Calculations on SrGa2 (strontium digallide) (space group P6/mmm) with PBE yield a formation energy per atom of -0.50 eV per atom. With PBEsol, we obtain for α-lithium aluminate a single-crystal elastic constant C13 of 30.71 GPa, a single-crystal elastic constant C33 of 256.0 GPa, a single-crystal elastic constant C44 of 65.11 GPa, a polycrystalline Poisson's ratio ν (Hill average) of 0.208, a speed of sound (longitudinal, polycrystalline) of 9.254 km s⁻¹ and a transverse sound velocity vt of the polycrystalline aggregate of 5.622 km s⁻¹.